Simulation summary

Crystal  Symmetry  Case  Method  Remark  Substitution energy [eV]
Cr3MnGa2  P4mm  Al substituting for Ga (next to 6 Cr, 4 Ga and 4 Mn), 1 in 8  DFT-PBEsol  -  -0.27
Al3AgTi2  R-3m  Si substitutional on Al (Si_Al), 1-in-12 replacement  DFT (LDA)  doubtful: it includes the strain energy of another functional's geometry  -0.25
Ga3Ir4V  C2/m  Hg substitutional on Ga (Hg_Ga) (next to 8 Ir and 4 V), 1-in-12 replacement  DFT (LDA)  doubtful: it includes the strain energy of another functional's geometry  1.65
Al2CuZr  C2/m  Ti substitutional on Zr (Ti_Zr) (16-fold site), 1-in-9 replacement  DFT-r2SCAN  -  0.59
CdFrCl3  P63/mmc  S substitutional on Cl (S_Cl), 1-in-18 replacement  DFT-r2SCAN  -  2.81
ZnCd2Se3  Imm2  Br substitutional on Se (Br_Se) (next to 2 Cd and 2 Zn), 1-in-15 replacement  BEEF-vdW  doubtful: it includes the strain energy of another functional's geometry  0.41
AlGaNP  Pmc21  O substitutional on N (O_N), 1-in-8 replacement  r²SCAN+D4  -  -1.71
Au6NiMg  P4/mmm  Al substitutional on Mg (Al_Mg), 1-in-4 replacement  rev-vdW-DF2  doubtful: it includes the strain energy of another functional's geometry  0.57